First-principles data

H/Si0.5Ge0.5(100)-(2×1) with two H per dimer, one on each atom, surface Ge atom (bonded to H and 2 Ge, and to Cl of the adsorbate; level with the adsorbate-free surface's top heavy atom) beside reacted Cl2 (split into Cl (on Ge) and Cl (on Si)), at a coverage of 0.82/nm² | HSE06 ΔSCF on r2SCAN+rVV10 geometries (remark: one random arrangement of the alloy; a 3p hole stands in for the 3d one; other products may be lower) | binding energy Eb of the germanium 3d5/2 level with respect to the vacuum level of the surface without adsorbates (calibrated to one measured line) 34.54 eV | ΔBE(Ge 3d5/2) vs. the substrate peak 0.86 eV
gas-phase abstraction from ZrCl4 by SiH3 to form ZrCl3 and SiH3Cl | CCSD(T)//ωB97X-D3(BJ) (remark: the same calculation in ωB97M-V missed its lab check on activation energies; the saddle lies below the separated products; its basis overbinds saddles with such heavy atoms, so the barrier is probably too low) | ΔH‡(298 K) relative to separated reactants on the doublet surface 22.1 kJ/mol